{"compound": "Zr at the Σ13 symmetric tilt grain boundary of fcc Cu with boundary plane (431) and tilt axis [-111]", "system": "one solute atom per 0.98 nm²", "method": "DFT (PBEsol)", "remark": "only its sign in r2SCAN was checked against measurements", "Rice-Wang change in work of separation per solute atom, solute left in its as-cleaved position (negative if embrittling) [eV]": 0.93}
{"compound": "the aqueous cleavage of the In-O bond of In(OH)2(H2O)-OIn(OH)2(H2O) (a cluster model of In2O3) by HF with H3O⁺", "system": "3 further explicit waters, etchant at 1 mol/L, its parts already together, a path on which the metal first binds the new group", "method": "ωB97M-V/C-PCM//B3LYP-D4", "remark": "this method missed its lab check; includes the metal's uptake of water; the metal may hold too few waters; forms with a further bridge, which can be much lower, were left out", "relative Gibbs energy of TS1 (In-F formation, 25 °C, separated reactants taken as zero) [kJ/mol]": -137.5, "ΔG‡ of TS2 (2 H transfers) measured from the separated reactants at 25 °C [kJ/mol]": -121.3, "G_rel of intermediate 2 after coordination of a new non-water ligand to the metal and before bond cleavage (25 °C, reference: separated reactants) [kJ/mol]": -134.0, "Gibbs free energy change from the isolated reactants to transition state 3 (indium–oxygen bond scission) at 25 °C [kJ/mol]": -129.4, "free energy of the product complex with respect to the isolated reactants at 25 °C [kJ/mol]": -159.9}